Computed values

Compound	Theory	Remark	Electronic reaction energy [eV]	Reaction free energy with each gas at 1 bar (200 °C) [eV]	Reaction free energy with each gas at 1 bar (300 °C) [eV]	Reaction free energy with each gas at 1 bar (400 °C) [eV]
reaction between 1 mol of Ru(CH2CHCHCH2)(CO)3 gas and 3/4 mol of CH3CH(CH3)OH gas giving 1 mol of solid Ru, 3/4 mol of CH3C(CH2)OH gas, 1/4 mol of CH2CHCHCH2 gas and 3 mol of CH2CO gas	r2SCAN+rVV10//rev-vdW-DF2	this method missed its lab check, putting depositions too far uphill	3.69	1.66	1.29	0.93
reaction Mo(N(CH3)2)4(g) + 2 BH3(g) → Mo(s) + 2 BH2N(CH3)2(g) + 2 CH2NH(g) + 2 CH4(g)	optB88-vdW//rev-vdW-DF2	this method missed its lab check, putting depositions too far uphill	-3.73	-5.81	-6.24	-6.66
reaction MoO2Br2(g) + 5 SiH3CH3(g) → MoSi2(s) + SiBr2(g) + 2 SiO(g) + 15/2 H2(g) + 5 CH3(g)	r2SCAN+rVV10//rev-vdW-DF2	this method missed its lab check, putting depositions too far uphill	12.62	5.94	4.74	3.53
reaction (CH3)2NNH2(g) → N2(g) + 2 CH4(g)	r2SCAN+rVV10//rev-vdW-DF2	not checked against measurements	-1.76	-3.32	-3.59	-3.87